[HSE] tetragonal triuranium silicide, (101) surface, 7.3 Å thick: density of states within about 0.2 eV of the Fermi level = 1.135 states/eV per atom
[r²SCAN] In4GaTe5 (Immm), (001) surface, 10.8 Å film: density of states within about 0.2 eV of the Fermi level = 0.390 states/eV per atom
[MS-PBEl] MgPd₆Ga₈ (R3̄), (0001) surface, 10.3 Å thick (remark: doubtful): density of states within about 0.2 eV of the Fermi level = 0.300 states/eV per atom
[GGA-PBEsol] RhCo (P3̄m1), (101̄0) surface, 4.5 Å thick: density of states within about 0.2 eV of the Fermi level = 1.430 states/eV per atom, spin polarisation near the Fermi level = -24.34 %, largest spin moment on one atom = 1.911 μB